ordered Cs0.5Rb0.5Te [Pmc21, No. 26]; GGA-PBEsol (remark: doubtful); mean electronic relative permittivity: 6.375; long-wavelength refractive index (mean over directions): 2.525
Ag2VPO6 [C2/m], +2% biaxial strain in the (010) plane, other dimensions held; r²SCAN; mean electronic relative permittivity: 4.426; long-wavelength refractive index (mean over directions): 2.104